With PBEsol, we obtain for Ti4PAsBi2 (P2/m) a Θ$_D$ (elastic) of 315.2 K.